DFT results

## clean TiN(100) slab, surface Ti atom (bonded to 5 N, and to O of the adsorbate; 0.1 Å below the adsorbate-free surface's top heavy atom) beside intact adsorbed AlMe2(OiPr), coverage 0.86 per nm²
r²SCAN on r²SCAN+rVV10 geometries results
ground-state QTAIM charge of Ti: 1.89 e
Bader charge on Ti in the core-hole state, including the charge of the hole: 1.51 e